Formula	Symmetry	Case	Method	Result
NiRhVTa5	P1	-	HISS	DOS within ~0.4 eV of EF 0.549 states/eV per atom
Zr4VMo5Ir2	Amm2	+3.6% shear strain between [100] and [001]	r2SCAN	DOS within ~0.4 eV of EF 0.763 states/eV per atom; total energy per atom referenced to zero strain 4.550 meV atom⁻¹; shear component of the stress tensor 2.307 GPa
Ti3ErN4	P6_3/mmc	-	HSE06	DOS within ~0.4 eV of EF 0.426 states/eV per atom; spin polarization near EF -37.13 %; maximum local spin moment 2.533 μB
WNb6TaC4	P3m1	under 2 GPa	HSE06	DOS within ~0.4 eV of EF 0.281 states/eV per atom